Calculated properties

PBEsol gives MgIrNi₂C (No. 123) a basal-plane ρλ of 15.88 10⁻¹⁶ Ω m², a ρ × λ parallel to the c axis of 9.255 10⁻¹⁶ Ω m², a Voigt-Reuss-Hill Poisson ratio ν_VRH of 0.318, a polycrystalline longitudinal sound velocity of 5.806 km/s, a transverse sound velocity vt of the polycrystalline aggregate of 3.001 km/s and a θD^el of 441.2 K.

PBEsol predicts that CaZrPd2 (P4/mmm) has a basal-plane ρλ of 11.51 10⁻¹⁶ Ω m², a ρ × λ parallel to the c axis of 14.94 10⁻¹⁶ Ω m², a Voigt-Reuss-Hill Poisson ratio ν_VRH of 0.330, a polycrystalline longitudinal sound velocity of 4.255 km/s, a transverse sound velocity vt of the polycrystalline aggregate of 2.144 km/s and a θD^el of 263.5 K.

vdW-DF3-opt1 predicts that VPd (No. 123) has a basal-plane ρλ of 6.869 10⁻¹⁶ Ω m² and a ρ × λ parallel to the c axis of 7.426 10⁻¹⁶ Ω m².

PBEsol predicts that HfZr2 (I4/mmm) has a basal-plane ρλ of 5.922 10⁻¹⁶ Ω m² and a ρ × λ parallel to the c axis of 7.578 10⁻¹⁶ Ω m².

PBEsol gives LaAuN (No. 129) a basal-plane ρλ of 25.19 10⁻¹⁶ Ω m², a ρ × λ parallel to the c axis of 11.01 10⁻¹⁶ Ω m², a Voigt-Reuss-Hill Poisson ratio ν_VRH of 0.302, a polycrystalline longitudinal sound velocity of 4.306 km/s, a transverse sound velocity vt of the polycrystalline aggregate of 2.294 km/s and a θD^el of 292.7 K.

PBEsol gives BaRhAu2 (R-3m) (on the lattice of BaRhCu2) a basal-plane ρλ of 10.51 10⁻¹⁶ Ω m² and a ρ × λ parallel to the c axis of 28.41 10⁻¹⁶ Ω m².

PBEsol predicts that Sc4HfCd (P4/mmm) has a basal-plane ρλ of 10.28 10⁻¹⁶ Ω m², a ρ × λ parallel to the c axis of 26.97 10⁻¹⁶ Ω m², a Voigt-Reuss-Hill Poisson ratio ν_VRH of 0.281, a polycrystalline longitudinal sound velocity of 4.428 km/s, a transverse sound velocity vt of the polycrystalline aggregate of 2.446 km/s and a θD^el of 288.1 K.

PBEsol gives SrPt₂ZnMg (No. 119) a basal-plane ρλ of 18.76 10⁻¹⁶ Ω m², a ρ × λ parallel to the c axis of 11.26 10⁻¹⁶ Ω m², a Voigt-Reuss-Hill Poisson ratio ν_VRH of 0.347, a polycrystalline longitudinal sound velocity of 3.684 km/s, a transverse sound velocity vt of the polycrystalline aggregate of 1.782 km/s and a θD^el of 219.3 K.

r2SCAN predicts that Zr2Nb (I4/mmm) (on the lattice of Ta2Nb) has a basal-plane ρλ of 4.501 10⁻¹⁶ Ω m² and a ρ × λ parallel to the c axis of 7.559 10⁻¹⁶ Ω m².

r2SCAN gives TaRu₂Pt (No. 119) a basal-plane ρλ of 10.99 10⁻¹⁶ Ω m² and a ρ × λ parallel to the c axis of 12.41 10⁻¹⁶ Ω m².

PBEsol gives Ca₂Zn₂SiAs (No. 187) a basal-plane ρλ of 15.06 10⁻¹⁶ Ω m², a ρ × λ parallel to the c axis of 32.85 10⁻¹⁶ Ω m², a Voigt-Reuss-Hill Poisson ratio ν_VRH of 0.261, a polycrystalline longitudinal sound velocity of 4.813 km/s, a transverse sound velocity vt of the polycrystalline aggregate of 2.739 km/s and a θD^el of 329.9 K.

r2SCAN gives MgAgZn (No. 107) (fixed MgRhZn cell) a basal-plane ρλ of 9.220 10⁻¹⁶ Ω m² and a ρ × λ parallel to the c axis of 13.47 10⁻¹⁶ Ω m².

r2SCAN gives IrRh (P-6m2) a basal-plane ρλ of 4.755 10⁻¹⁶ Ω m² and a ρ × λ parallel to the c axis of 3.147 10⁻¹⁶ Ω m².

PBEsol predicts that LaNi2Ag3 (P6/mmm) has a basal-plane ρλ of 24.80 10⁻¹⁶ Ω m², a ρ × λ parallel to the c axis of 17.05 10⁻¹⁶ Ω m², a Voigt-Reuss-Hill Poisson ratio ν_VRH of 0.316, a polycrystalline longitudinal sound velocity of 4.453 km/s, a transverse sound velocity vt of the polycrystalline aggregate of 2.310 km/s and a θD^el of 296.1 K.

PBEsol predicts that YLaRu₂Sn₂ (No. 99) has a basal-plane ρλ of 18.83 10⁻¹⁶ Ω m², a ρ × λ parallel to the c axis of 27.87 10⁻¹⁶ Ω m², a Voigt-Reuss-Hill Poisson ratio ν_VRH of 0.318, a polycrystalline longitudinal sound velocity of 3.987 km/s, a transverse sound velocity vt of the polycrystalline aggregate of 2.058 km/s and a θD^el of 240.1 K.

BEEF-vdW predicts that Mo₂Ru (No. 139) (fixed Ta₂Ru cell) has a basal-plane ρλ of 5.021 10⁻¹⁶ Ω m².

PBEsol gives IrPd (R-3m) a basal-plane ρλ of 4.739 10⁻¹⁶ Ω m² and a ρ × λ parallel to the c axis of 4.244 10⁻¹⁶ Ω m².

MS1 predicts that hcp Ti has a basal-plane ρλ of 13.28 10⁻¹⁶ Ω m² and a ρ × λ parallel to the c axis of 9.863 10⁻¹⁶ Ω m².

PBEsol predicts that Y₂IrPdC (No. 123) has a basal-plane ρλ of 22.39 10⁻¹⁶ Ω m², a ρ × λ parallel to the c axis of 8.209 10⁻¹⁶ Ω m², a Voigt-Reuss-Hill Poisson ratio ν_VRH of 0.308, a polycrystalline longitudinal sound velocity of 4.908 km/s, a transverse sound velocity vt of the polycrystalline aggregate of 2.585 km/s and a θD^el of 326.3 K.

r2SCAN gives Ni2GaAl (P4/mmm) a basal-plane ρλ of 7.132 10⁻¹⁶ Ω m² and a ρ × λ parallel to the c axis of 7.674 10⁻¹⁶ Ω m².

PBEsol gives YB (No. 166) a basal-plane ρλ of 8.686 10⁻¹⁶ Ω m² and a ρ × λ parallel to the c axis of 21.64 10⁻¹⁶ Ω m².

PBEsol predicts that Sc₂ZrZn (No. 123) has a basal-plane ρλ of 11.89 10⁻¹⁶ Ω m², a ρ × λ parallel to the c axis of 17.52 10⁻¹⁶ Ω m², a Voigt-Reuss-Hill Poisson ratio ν_VRH of 0.273, a polycrystalline longitudinal sound velocity of 5.137 km/s, a transverse sound velocity vt of the polycrystalline aggregate of 2.872 km/s and a θD^el of 348.7 K.

PBEsol gives SrCa₂LaNi (No. 123) a basal-plane ρλ of 31.68 10⁻¹⁶ Ω m², a ρ × λ parallel to the c axis of 20.60 10⁻¹⁶ Ω m², a Voigt-Reuss-Hill Poisson ratio ν_VRH of 0.251, a polycrystalline longitudinal sound velocity of 3.861 km/s, a transverse sound velocity vt of the polycrystalline aggregate of 2.226 km/s and a θD^el of 225.7 K.

r2SCAN predicts that SrTaN₂ (No. 166) (fixed CaTaN₂ cell) has a basal-plane ρλ of 10.26 10⁻¹⁶ Ω m² and a ρ × λ parallel to the c axis of 14.38 10⁻¹⁶ Ω m².

r2SCAN gives CaRuGa₂ (No. 123) a basal-plane ρλ of 18.93 10⁻¹⁶ Ω m² and a ρ × λ parallel to the c axis of 17.60 10⁻¹⁶ Ω m².

r2SCAN predicts that LuZrPSe (No. 160) (fixed ScZrPSe cell) has a basal-plane ρλ of 33.68 10⁻¹⁶ Ω m² and a ρ × λ parallel to the c axis of 78.99 10⁻¹⁶ Ω m².

PBEsol predicts that WAgGa (No. 129) has a basal-plane ρλ of 25.02 10⁻¹⁶ Ω m², a ρ × λ parallel to the c axis of 38.99 10⁻¹⁶ Ω m², a Voigt-Reuss-Hill Poisson ratio ν_VRH of 0.337, a polycrystalline longitudinal sound velocity of 4.258 km/s, a transverse sound velocity vt of the polycrystalline aggregate of 2.114 km/s and a θD^el of 281.5 K.

SG4 predicts that NbRhIr₂ (No. 123) has a basal-plane ρλ of 10.67 10⁻¹⁶ Ω m² and a ρ × λ parallel to the c axis of 12.22 10⁻¹⁶ Ω m².

PBEsol gives Hf₂TaIr (No. 123) a basal-plane ρλ of 8.048 10⁻¹⁶ Ω m² and a ρ × λ parallel to the c axis of 17.13 10⁻¹⁶ Ω m².

PBEsol predicts that Sc₂CuGa (No. 123) has a basal-plane ρλ of 10.87 10⁻¹⁶ Ω m², a ρ × λ parallel to the c axis of 11.32 10⁻¹⁶ Ω m², a Voigt-Reuss-Hill Poisson ratio ν_VRH of 0.287, a polycrystalline longitudinal sound velocity of 5.387 km/s, a transverse sound velocity vt of the polycrystalline aggregate of 2.943 km/s and a θD^el of 376.7 K.

r2SCAN gives AgPt₂Ga (No. 139) a basal-plane ρλ of 13.45 10⁻¹⁶ Ω m² and a ρ × λ parallel to the c axis of 8.213 10⁻¹⁶ Ω m².

OFR2 gives face-centered cubic Au (+3% [001] uniaxial strain, lateral dimensions fixed) a basal-plane ρλ of 8.596 10⁻¹⁶ Ω m², a ρ × λ parallel to the c axis of 8.479 10⁻¹⁶ Ω m², a total energy per atom referenced to zero strain of 7.214 meV per atom and a uniaxial tensile stress (negative in compression) of 4.775 GPa.